Simulation summary

| Formula | Space group | Case | Functional | Remark | Result |
|---|---|---|---|---|---|
| Nd(IO3)3 | P21/c | Cl on O's site, site 4e at 0.33 0.59 0.88, in equilibrium with the phases into which the crystal would decompose | r2SCAN with HSE06 band edges | further charges may be stable | formation energy with Fermi level in mid gap 2.51 eV |
| α-Al2O3 | R-3c | La on Al's site next to Zn on Al's site | PBE0 | the host may rearrange around La_Al–Zn_Al(+2) | transition level above valence band (+2/+1) 0.77 eV |